Computed values

- ZB Al0.67Sc0.33N containing 2.08% magnesium and 2.08% hafnium (cation basis), stress-free, one quasi-random Al30Sc16HfMgN48 cell: r²SCAN+rVV10 effective coordination number of Al 4.0, mean bond length of Al 1.912 Å, effective coordination number of Sc 4.0, mean bond length of Sc 2.074 Å, effective coordination number of Mg 4.0, mean bond length of Mg 2.068 Å
- TiN(111) with a mixed O/OH termination (O:OH = 2:1) filling all sites of the next N layer, surface Ti atom (bonded to 2 O and 3 N, and to O of the adsorbate; 1.1 Å below the adsorbate-free surface's top heavy atom; one of 3 alike) beside reacted OH (split into O (on Ti) and H2O (with OH from the slab, with no bond to the surface)), coverage 1.08 per nm²: RPBE ΔSCF on r²SCAN+rVV10 geometries (remark: its lab check passed, but had no case like this; an idealized termination; its calibration, in a metal, may not carry over; other products may be lower) core-level Ti 2p3/2 binding energy (from the Fermi level, calibrated to one measured line) 455.32 eV
- α-Al2O3, Cu_i defect, charge 0, spin 1/2, about C1 symmetry, nucleus: O with 3 Al at 1.80 to 1.89 Å and 1 Cu at 2.03 Å, 2.45 Å from the atom with the most spin: HSE06 (remark: this charge is never the stable one) isotropic ¹⁷O hyperfine coupling a -196 MHz, axial ¹⁷O hyperfine coupling b (A∥ = a + 2b) -18.6 MHz, net spin on the atom (in its Voronoi cell) 0.127 electrons, net s spin on the atom (in its PAW sphere) 0.021 electrons, net p spin on the atom (in its PAW sphere) 0.085 electrons
- CF on (1×1)-H/Ru(0001), H at fcc sites, coverage 0.99 per nm², intact: r²SCAN+rVV10 (remark: at best metastable, as a reacted form is lower in r2SCAN+rVV10; a bond of the surface opens) deformation energy of the surface 1.07 eV, deformation energy of the adsorbate 0.04 eV, interaction energy of the deformed adsorbate and surface -5.30 eV, nonlocal dispersion term of the adsorption energy -0.18 eV, zero-point energy change on adsorption 0.10 eV, highest harmonic wavenumber of the adsorbate 1205 cm-1
- dipolar dissociation (DD) channel e⁻ + SnH3(CF3) → [CF3]⁻ + [SnH3]⁺ + e⁻ (gas phase): B2GP-PLYP-D3(BJ)//ωB97X-D3(BJ) (remark: not checked against measurements) thermochemical threshold energy at 0 K 8.71 eV
- MoC (space group P-6m2), Cu_Mo defect: optB86b-vdW on r²SCAN geometries (remark: not checked against measurements) solution energy (against bulk Cu and bulk Mo) 4.10 eV
- amorphous InGaZnO4 of low density (5.24 g/cm³), H atom (neighbours Ga at 1.59 Å (which has 4 O), Zn at 1.91 Å (3 O); nearest O at 2.76 and 2.84 Å) at an O vacancy holding two H (charge 0; as two H on metals; the missing O was bonded to 2 Ga and 1 Zn; nearest metals Ga at 1.9 Å, Zn at 2.1 Å, Ga at 2.2 Å, In at 3.4 Å and Ga at 3.7 Å): LAK on r²SCAN geometries (remark: such values missed their lab check, which had only other elements; a learned potential made the glass) quadrupole coupling C_Q of ²H 0.087 MHz, field-gradient asymmetry η 0.09
- Ne–Ni pair (neutral atoms, isolated), lowest electronic state found, spin-unrestricted: scalar-relativistic r²SCAN expectation value of S² (1 Å apart) 0.00, expectation value of S² (1.1 Å apart) 0.00, expectation value of S² (1.2 Å apart) 0.00, expectation value of S² (1.3 Å apart) 0.00, expectation value of S² (1.4 Å apart) 0.15, expectation value of S² (1.5 Å apart) 0.46
- AlCl3 adsorbed on dried amorphous SiO2, with strained, exposed Si and 1.4 free OH per nm², coverage 0.69 per nm², intact: r²SCAN+rVV10 (remark: this method missed its lab check; one small patch, and a learned potential made the glass; the surface is metastable, as it has a lower form; at best metastable, as a reacted form is lower in r2SCAN+rVV10) adsorption energy (against half a free Al2Cl6 molecule) -0.88 eV
- borophosphosilicate glass with three B and two P to 14 Si (modelled as Si28B6P4O75), one triplet O2 molecule, at one cell's bottleneck, in a ring of 4 Si, 1 B, 2 P and 7 O atoms, centred 1.82 Å from the nearest atom of the undisturbed glass, closest contact O to O 2.43 Å, at the transition state: r²SCAN+rVV10 (remark: the glass is a bond-switching model; the search can miss sites where the gas takes an electron or reacts) harmonic wavenumber of the guest with the glass held still (highest mode) 1600 cm-1, harmonic wavenumber of the guest with the glass held still (2nd highest mode) 290 cm-1, harmonic wavenumber of the guest with the glass held still (3rd highest mode) 260 cm-1, harmonic wavenumber of the guest with the glass held still (4th highest mode) 220 cm-1, harmonic wavenumber of the guest with the glass held still (5th highest mode) 190 cm-1
- P42/nmc-phase HfO2 whose cation sites are 6.25% Al and whose anion sites are 3.12% F, stress-free, one quasi-random Hf30Al2O62F2 cell: r²SCAN+rVV10 (remark: not checked against measurements) shortest edge of the pseudocubic cell 5.033 Å, middle edge of the pseudocubic cell 5.042 Å, longest edge of the pseudocubic cell 5.185 Å
- the reaction CHC(CF2)O* → CHC(CF)O* + F* on Cu(111): harmonic transition-state theory on optB88-vdW//rev-vdW-DF2 (remark: the same calculation in rev-vdW-DF2 missed its lab check on barriers) log10 of the forward rate constant in s⁻¹ (200 °C) 8.0, log10 of the forward rate constant in s⁻¹ (300 °C) 8.9, log10 of the forward rate constant in s⁻¹ (400 °C) 9.5, log10 of the backward rate constant in s⁻¹ (300 °C, per site at unit coverages) 7.7
- rearranged form of bare β-Ga2O3(010), after replacing 7.3 O per nm² by S, 1.37 nm² cell: RPBE//r²SCAN+rVV10 (remark: a rebuilt layer, which a real surface needn't reach) shift of the vacuum level from the unmodified surface (against the potential deep in the slab) -0.58 eV
- interstitial H in amorphous Ga-Zn oxide (Ga:Zn = 2:1), mean over sites, Fermi level at the conduction band minimum, against ½H2: HISS (remark: a learned potential made the glass; not checked against measurements) formation energy (charge +1) 0.29 eV, formation energy (charge -1) 0.00 eV, formation energy (charge -1, counting only the hydride at -1) 0.17 eV
- one Ir atom on free-standing monolayer 1T-HfSe2 with one Se vacancy in the upper face: rev-vdW-DF2 on r²SCAN+rVV10 geometries (remark: not checked against measurements; may not be converged; leaving the opening costs more) barrier to pass through the sheet from where it lands (from above) 1.78 eV, barrier to pass through the sheet from where it lands (from below) 1.03 eV
- W-terminated WC-type WC(0001) / hcp Ru(0001) junction, listed from the bottom up, matched at 13:16 surface cells, strained by up to 1.5%, each crystal's close-packed rows turned from the last one's by 14°: r²SCAN + Landauer transport (remark: this method missed its lab check on sharp joins of pure metals; an idealized interface) specific resistance 5.38 fΩ m², mean electron reflection probability (incident from the lower WC) 39.8 %, mean electron reflection probability (incident from the upper Ru) 92.8 %, Landauer conductance per area 0.1234 ×10¹⁵ S/m²
- Ge dangling bond backed by two Ge atoms and one Si atom near the interface of SiO2 on Si0.25Ge0.75(001) at its own lattice constant, 0.5 Å into the Si0.25Ge0.75 from interface 2, total charge 0, reaction: Ge-H → bare Ge + H in a nearby bond: HSE06 (remark: one path at one site in one model; this method missed its lab check) forward barrier 2.38 eV
- amorphous In-Ga-Zn-O (In:Ga:Zn = 1:2:1), H atom (neighbours Zn at 1.61 Å (which has 2 O), Ga at 1.96 Å (5 O); nearest O at 2.52 and 2.57 Å) at an O vacancy holding two H (charge 0; as two H on metals; the missing O was bonded to 1 Ga and 3 Zn; nearest metals Zn at 1.7 Å, Zn at 1.9 Å, Zn at 1.9 Å, Ga at 2.4 Å and In at 3.5 Å): r2SCAN (remark: such values missed their lab check, which had only other elements; a learned potential made the glass; includes a lasting rearrangement of the glass) quadrupole coupling C_Q of ²H 0.059 MHz, field-gradient asymmetry η 0.19
- the gas-phase reaction Zr(NMe2)(OiPr)3 → Zr(OiPr)3 + NMe2: PBE0-D3(BJ) (remark: not checked against measurements) bond dissociation enthalpy at 298 K 345.5 kJ/mol, reaction entropy at 298 K and 1 bar 208 J/(mol K)
- PH3(ads) → PH2(ads) + H(ads) on the Rh(211) surface: r²SCAN+rVV10//rev-vdW-DF2 (remark: the same calculation in rev-vdW-DF2 missed its lab check; the saddle is mainly another motion than the bond's breaking; the slab's lower magnetic state isn't used) activation barrier from the adsorbed reactant 0.04 eV, energy of the transition state relative to the gas-phase reactant -1.91 eV
- gas-phase dissociative electron attachment e⁻ + CHCl=CHCl → CHClCCl + H⁻, parent molecule: (Z)-1,2-dichloroethylene: r²SCAN-D4//ωB97X-D3(BJ) (remark: not checked against measurements) thermochemical threshold energy at 0 K 3.73 eV
- NiAl (space group Pm-3m), Cl trapped at a vacancy of Al: RPBE on rescaled r²SCAN geometries (remark: not checked against measurements; the small cell strains the interstitial, raising its energy; the lone vacancy reconstructs, with one Ni atom moved from its own site to a site of Al) log10 of the vacancies per host atom needed to trap half of the Cl (100 °C) -49.0, log10 of the vacancies per host atom needed to trap half of the Cl (400 °C) -27.3, log10 of the vacancies per host atom needed to trap half of the Cl (800 °C) -17.2
- homogeneous gas-phase protolytic reaction between TiI4 and H2O2 producing Ti(OOH)I3 and HI: ωB97X-D3(BJ) Ti-I distance (reacting bond in the first reactant) 2.49 Å, Ti-I Mayer bond order (reacting bond in the first reactant) 1.33, Hirshfeld charge on the Ti in the first reactant 0.17 e, H-O distance (reacting bond in the second reactant) 0.97 Å, H-O Mayer bond order (reacting bond in the second reactant) 0.98
- thermal ALD of RhSi on Si-terminated MnP-type RhSi(011) (axes b < a < c) from RhCp(CO)2, then Si3H8, doses: 10 Pa for 2 s then 100 Pa for 10 s, with 5 s purges: a mean-field microkinetic model on RPBE//rev-vdW-DF2 (worse than guessing on published processes) (remark: this model missed its lab check; the model has no sink for the precursor's carbon, so any that stays limits growth; no growth of RhSi, with solid C favoured; that may be false, as this functional puts deposition too far uphill; not yet steady) net Rh growth per cycle (300 °C) 0.00 atoms/nm², net Si growth per cycle (300 °C) 0.00 atoms/nm², net Rh growth per cycle (400 °C) 0.024 atoms/nm², net Si growth per cycle (400 °C) 0.032 atoms/nm²
- decomposition of chemisorbed or physisorbed Al(C2H5)2Br to surface-bound Al(C2H5)2 and Br on Al/Sc-terminated Al3Sc(111): harmonic transition-state theory on RPBE//rev-vdW-DF2 (remark: an earlier saddle may be higher; no saddle was found on the path) log10 of the forward rate constant in s⁻¹ (200 °C) 12.7, log10 of the forward rate constant in s⁻¹ (300 °C) 12.8, log10 of the forward rate constant in s⁻¹ (400 °C) 12.9, log10 of the backward rate constant in s⁻¹ (300 °C, per site at unit coverages) 11.2, log10 of the reaction probability per collision from the gas (300 °C) -0.5
- an adatom of W on free-standing monolayer WS2 (2H) under 2% biaxial compression: rev-vdW-DF2 (remark: the same atoms are lower as another defect; such values missed their lab check) transition level above valence band (+1/0) 0.59 eV, transition level below conduction band (+1/0) 1.29 eV, transition level relative to the vacuum level (+1/0) -5.26 eV, transition level above valence band (0/-1) 1.63 eV, transition level below conduction band (0/-1) 0.24 eV, transition level relative to the vacuum level (0/-1) -4.21 eV
- bond scission in a free Rh(SiH3)(CO)3 molecule to form Rh(SiH3)(CO)2 and CO: ωB97M-V//ωB97X-D3(BJ) (remark: not checked against measurements) bond dissociation energy at 0 K 1.25 eV
- homogeneous gas-phase protolytic reaction between BCl3 and CH3CH(CH3)OH producing BCl2OCH(CH3)2 and HCl: transition-state theory with Eckart tunneling on ωB97M-V//ωB97X-D3(BJ) (remark: this method missed its lab check on rates) log10 of the rate constant in cm³ molecule⁻¹ s⁻¹ (100 °C, high-pressure limit) -16.9, log10 of the rate constant in cm³ molecule⁻¹ s⁻¹ (200 °C, high-pressure limit) -16.5, log10 of the rate constant in cm³ molecule⁻¹ s⁻¹ (300 °C, high-pressure limit) -16.2, log10 of the rate constant in cm³ molecule⁻¹ s⁻¹ (400 °C, high-pressure limit) -15.9
- amorphous Ta2O5 with 4.7 OH/nm², tetrakis(dimethylamido)hafnium adsorbed on a full inhibitor layer of aniline (bound by aniline + OH* → C6H6N* + H2O; 3.9 per nm²), less one molecule per cell,, 1.27 nm² cell, gas at 10 Pa: transition-state theory on rev-vdW-DF2//r²SCAN+rVV10 (remark: not checked against measurements; one patch of a glass that a learned potential made; the slab has a lower form; with estimated vibrations) log10 of the equilibrium fractional coverage by the intact molecule, ignoring reactions (250 °C) -9.7
- interstitial H in non-crystalline In-Zn oxide of metal ratio In:Zn = 1:1, mean over sites: HSE06 (relaxed in HSE06) (remark: a learned potential made the glass; not checked against measurements; the RPA puts such levels lower in energy; some of its traps are shallow in r2SCAN, and may ionise in a larger cell) transition level below conduction band (+1/-1) -0.92 eV, transition level below conduction band (+1/-1, after any downhill hop at each charge) -0.91 eV, transition level below conduction band (+1/-1, counting only the hydride at -1) -1.17 eV
- Si₂Ge-back-bonded Ge dangling bond near the interface of SiO2 with strain-free Si0.5Ge0.5(001), 0.5 Å into the Si0.5Ge0.5 from interface 2, total charge 0, reaction: Ge• + H2 → Ge-H + H: r2SCAN (remark: one path at one site in one model; the released atom ends up bonded, not free; the reactants have a lower arrangement; the same calculation in HSE06 missed its lab check) forward barrier 0.22 eV, reaction energy (final less initial state) -0.71 eV
- Σ3 (110) twist grain boundary in bcc W: PBEsol (remark: the same calculation in r2SCAN missed its lab check) grain boundary energy 0.803 J/m²